When Sc₅Bi in No. 65 is calculated with PBEsol, the V/N is 23 A^3/atom.